Task: estimate the DFT (r2SCAN) result for Sr6ZnAl [Cmmm].
Answer: lattice constant a 8.056 Å, lattice constant b 20.84 Å, lattice constant c 4.058 Å, density 3.013 g/cm³ and mean distance to the nearest neighbour 3.563 Å

Task: estimate the DFT (PBEsol) result for Ca2NbN3 [C2/c, no. 15].
Answer: hole mass (harmonic mean over directions) 1.988 m_e